First-principles data

Compound	Symmetry	Case	Theory	Remark	Fermi-contact hyperfine coupling a for silicon-29 [MHz]	Anisotropic part b of the silicon-29 hyperfine interaction (where A∥ = a + 2b) [MHz]
4H-silicon carbide	P63mc, no. 186	pair made of an Al dopant on a Si site and a Be dopant on a Si site, 4H polytype, charge -1, spin 1, on the hexagonal site of Si and the hexagonal site of Si, about C1 symmetry, nucleus: Si with 4 C at 1.86 to 1.90 Å, 1.86 Å from the atom with the most spin	HSE06	the ground state is unsure; the isotropic part lacks core polarization	13.4	-0.61